First-principles data

Crystal  Space group  System  Functional  Remark  Result
CH3N(CH3)CH2CH2NCH2 on the Ni/Si-terminated (111) surface of NiSi  -  -  detailed balance with unit sticking on optB88-vdW//rev-vdW-DF2  the same calculation in rev-vdW-DF2 missed its lab check on binding energies  log10 k_des(200 °C) in s⁻¹ -8.2; log10 k_des(300 °C) in s⁻¹ -3.2; log10 k_des(400 °C) in s⁻¹ 0.3
SiO2 (amorphous, dried, strained and exposed Si, free OH: 1.4/nm²)  -  surface Si atom (bonded to 3 O, and to Cl of the adsorbate; 1.5 Å below the adsorbate-free surface's top heavy atom) beside reacted SiCl4 (split into Cl3Si (on O) and Cl (on Si)), coverage 0.69 per nm²  r2SCAN ΔSCF on r2SCAN+rVV10 geometries  its lab check passed, but had no case like this; one small patch, and a learned potential made the glass; the surface is metastable, as it has a lower form; other products may be lower  Si 2p3/2 BE (vs. E_vac of the adsorbate-free surface, one-point calibration to experiment) 109.13 eV; Si 2p3/2 binding energy shift relative to the substrate peak 0.32 eV; Si 2p3/2 initial-state shift vs. the substrate line 0.42 eV; final-state (screening) contribution to the Si 2p3/2 binding energy shift from the substrate line -0.10 eV
3R-MoS2  R3m  substitutional iron on the molybdenum site, with the pure elements as reservoirs  rev-vdW-DF2 with HSE06 band edges  not checked against measurements  defect formation energy at mid-gap 3.06 eV; thermodynamically stable charge state at EF = E_VBM + Eg/2 0.00 e
4H-SiC  -  Mn_i diffusion, path: the lowest for long-range travel within one plane, charge +2  PBEsol  the supercell may bias an open shell's anisotropy; not checked against measurements  lowest principal value of the elastic dipole difference, saddle point minus orientation-averaged ground state (positive = expansive) -3.4 eV; middle principal value of the elastic dipole difference between the transition state and the orientational average of the ground state, positive for expansion 1.6 eV; ΔP_max, largest principal elastic dipole of the transition state after subtracting the orientation-averaged ground-state dipole (positive for dilatation of the crystal) 12.2 eV
gaseous MoCl4(OEt)⁺  -  singlet, cation of: tetrachloro(ethoxo)molybdenum  ωB97X-D3(BJ)  the ion is at best metastable  Hirshfeld charge of the molybdenum atom 0.83 e; lowest net atomic charge on Cl from Hirshfeld population analysis -0.03 e; highest net charge on an individual chlorine atom from Hirshfeld population analysis 0.04 e; Hirshfeld partial charge of the ethoxo group 0.18 e
water attack on cluster-modeled SnO2 (Sn(OH)3-OSn(OH)3) with Sn-O bond rupture in aqueous solution  -  no further explicit waters, etchant at 1 mol/L, hydrolysis  ωB97M-V/SMD//B3LYP-D4  this method missed its lab check; includes the metal's uptake of water; the metal may hold too few waters; forms with a further bridge, which can be much lower, were left out  ΔG of the reactant complex vs. separated reactants (25 °C) -13.5 kJ mol⁻¹; free energy barrier to Sn–O bond breaking measured from the isolated reactants at 25 °C 22.9 kJ mol⁻¹; free energy of the product complex with respect to the isolated reactants at 25 °C 18.8 kJ mol⁻¹
gaseous MoCl3(PMe3)2⁺  -  triplet, cation of: trichlorobis(trimethylphosphine)molybdenum  B2GP-PLYP-D3(BJ)//ωB97X-D3(BJ)  the singlet is spin-contaminated, so the true gap is probably about twice this  E(singlet) − E(triplet) 0.36 eV
hydroxylated (-111) surface of monoclinic ZrO2, bearing 4.5 bridging OH groups per square nanometre  -  reaction O-H* + O-Hf(C5H5)(NMe2)2* → (O)2Hf(C5H5)(NMe2)* + HNMe2 (later ligand exchange; following O-H* + HfCp(NMe2)3 → O-Hf(C5H5)(NMe2)2* + HNMe2; the grafted Hf is bonded to two O of the surface), 1.33 nm² cell  transition-state theory on RPBE//r2SCAN+rVV10  r2SCAN+rVV10 missed its lab check on barriers  log k (base 10, s⁻¹), 100 °C 6.8; log k (base 10, s⁻¹), 200 °C 8.0; log k (base 10, s⁻¹), 300 °C 8.7; log k (base 10, s⁻¹), 400 °C 9.2
polar orthorhombic (Pca2_1) HfO2, Al on 6.25% of cation sites, compensating O vacancies on 1.56% of O sites, uncompensated O vacancies on 1.56% of O sites  -  stress-free, one quasi-random Hf30Al2O62 cell, uniform polarization reversal with the polar and spacer layers swapping roles  r2SCAN+rVV10  -  transition-state cell volume normalised by the number of cation sites 32.86 Å^3; computed band gap Eg (at the transition state) 1.73 eV
a-Al2O3 with a surface OH coverage of 7.2 per nm²  -  reaction Mo(C6H6)2 → Mo(C6H6)* + C6H6 at a full inhibitor layer of (dimethylamino)trimethylsilane (bound by SiMe3(NMe2) + H* → SiC3H9* + C2H7N; 2.7 per nm²), less one molecule per cell,, 1.11 nm² cell, gas at 10 Pa  transition-state theory on rev-vdW-DF2//r2SCAN+rVV10  not checked against measurements; a structure isn't fully relaxed; from a constrained structure, not a true saddle; one patch of a glass that a learned potential made; the slab has a lower form; the true top may be higher; with estimated vibrations  log10 of the net rate per site in s⁻¹ at 150 °C, for this reaction in the absence of competing ones -14.0; log10 of the net rate per site in s⁻¹ at 250 °C, for this reaction in the absence of competing ones -10.7; log10 of the net rate per site in s⁻¹ at 350 °C, for this reaction in the absence of competing ones -8.4
beta-Ga2O3  C2/m  interstitial Ni  r2SCAN  a lower state may be missing  m_loc(Ni), q = +2, PAW-sphere projection 1.61 μB; m_loc(Ni), q = +1, PAW-sphere projection 0.88 μB
single W atom on suspended single-layer 1T-SnS2 with one V_S in the top face  -  -  rev-vdW-DF2 on r2SCAN+rVV10 geometries  not checked against measurements; may not be converged  through-sheet diffusion barrier from the deepest site 3.39 eV
wurtzite AlN with In on 4.17% of the cation sites and Gd on 4.17% of the cation sites  -  stress-free, one quasi-random Al44In2Gd2N48 cell  HSE06  the same calculation in r2SCAN+rVV10 missed its lab check  in-plane optical dielectric constant (perpendicular to c) 4.36; ε∞,∥ 4.52
the aqueous equilibrium [VO2Cl(H2O)3] ⇌ [VO2Cl(OH)]⁻ + 2 H2O + H⁺  -  -  PBE0-D3(BJ)/SMD//B3LYP-D4 with no outer waters and a literature proton hydration energy  the same calculation in ωB97M-V/SMD missed its lab check; the method's mean absolute error on like measurements is 4.1 log units  pK_a at 25 °C -6.8
amorphous InGaZnO4 with a low mass density of 4.75 g cm⁻³  -  O atom (neighbours Ga at 1.85 Å (which has 4 O), Zn at 1.94 Å (4 O), In at 2.17 Å (5 O), In at 2.31 Å (5 O)), defect-free, quenched sample 4  r2SCAN  not checked against measurements; a learned potential made the glass  initial-state ΔBE(O 1s) vs. the O mean in the defect-free film 0.39 eV
Si3H8(ad) + Cl(ad) → SiH3SiH2SiH2(ad) + HCl(ad) on TiSi2(021) (C49 phase, Si termination, a < c < b)  -  -  harmonic transition-state theory on RPBE//rev-vdW-DF2  -  lg(k_rev/s⁻¹) at 300 °C, site-normalised, unit coverages 4.4